DFT results

As measured, bulk TiB (Pnma) has a band gap of 0 eV (a metal, no gap). HSE predicts that titanium monoboride (100) (Cmcm) (t<sub>film</sub> = 6.5 Å) has a calculated band gap of 0.0 eV.
r²SCAN predicts that SrPd3Ga (P4/nmm) has a calculated band gap of 0.0 eV.
N12 gives the (010) facet of thallium copper hafnium sulfide Tl<sub>2</sub>Cu<sub>2</sub>HfS<sub>4</sub> (C2/m) (t<sub>film</sub> = 3.7 Å) an electron affinity of 4.0 eV.
HSE gives the (110) facet of francium nickel sulfide Fr<sub>2</sub>Ni<sub>3</sub>S<sub>4</sub> (Fmmm) (t<sub>film</sub> = 5.1 Å) a calculated band gap of 0.7 eV.